Computed values

We ran DFT (PBEsol) on a neutral Ca vacancy (site 2 of 2) in Ca3YHf2As6 in C2/m (36-atom cell, from the pure elements) and found that its formation energy is 4.60 eV.
We ran TM on the (100) surface plane of CrB-type zirconium monosilicide (11.2 Å film) (remark: doubtful: it includes the strain energy of another functional's geometry) and found that its surface energy is 2.68 J/m².
When a C_i^{0} center in Sc2HfB6 in P6/mmm (27-atom cell) is calculated with HSE06 hybrid DFT, the density of states within about 0.4 eV of the Fermi level is 0.174 states/eV per atom.
When a Bi_Pb center in PbClBr in Pnma (1 in 8) is calculated with EV93, the net spin moment of the cell is 0.997 μB and the largest spin moment on one atom is 0.472 μB.
We ran DFT (PBEsol) on a He_i^{0} center in MnCo7 in Fm-3m (32-atom cell) and found that its largest shift of a host atom is 0.229 Å.
When Sc4Ni5Zn in P4/mmm is calculated with PET-OMat-S (machine-learned potential), the volume is 15.1 Å³ per atom.
We ran SCAN+rVV10 on the (100) surface plane of SrMnSb2 in P4/nmm (8.7 Å film) (remark: not the ground state) and found that its density of states within about 0.2 eV of the Fermi level is 0.441 states/eV per atom, its spin polarisation near the Fermi level is 43.11 % and its largest spin moment on one atom is 3.540 μB.
We ran DFT-LDA on the (101) surface plane of Nb4WGe3 in I4/mcm (11.4 Å film) (remark: doubtful: it includes the strain energy of another functional's geometry) and found that its surface energy is 2.31 J/m².
When VPd in P4/nmm is calculated with r2SCAN meta-GGA, the lattice constant a is 3.054 Å, the lattice constant c is 6.084 Å, the density is 9.210 g/cm³, the mean distance to the nearest neighbour is 2.570 Å and the mean distance from V to its 14 nearest neighbours is 2.789 Å.
When Ge substituting for Pb (site 3 of 3) in Pb3Sn2S4Se in C2 (1 in 15) is calculated with LC-ωPBE (remark: doubtful: the cells may differ in a second way, such as a distortion that only some of them made, so their differences needn't come from the stated change), the calculated widest gap near the Fermi level is 4.789 eV.
We ran HSE06 hybrid DFT on a Ge_Si center in TiRuSi in Pnma (1 in 8) and found that its substitution energy is 0.71 eV.
We ran r2SCAN meta-GGA on the (11-20) surface plane of GeSi3C in R-3m (3.6 Å film) (remark: doubtful) and found that its density of states within about 0.2 eV of the Fermi level is 0.458 states/eV per atom.
We ran HSE06 hybrid DFT on a Ni_Mg center in Mg2Sc6O in Fm-3m (1 in 8) and found that its density of states within about 0.4 eV of the Fermi level is 0.698 states/eV per atom.
We ran DFT (PBEsol) on the (100) surface plane of Fe7Ir in I4/mmm (8.0 Å film) and found that its work function is 4.98 eV.
When a Sb_In center in thortveitite-type indium pyrosilicate (1 in 10) is calculated with r2SCAN meta-GGA, the lattice constant a is 6.690 Å, the lattice constant b is 8.651 Å, the lattice constant c is 4.695 Å, the mean distance from the doped site to its 6 nearest neighbours is 2.280 Å and the change in volume per atom is 0.669 %.
We ran DFT-LDA on an O_i^{0} center in La5SnGe2 in Fmmm (32-atom cell, from the pure elements) (remark: doubtful: it includes the strain energy of another functional's geometry) and found that its formation energy is -6.30 eV.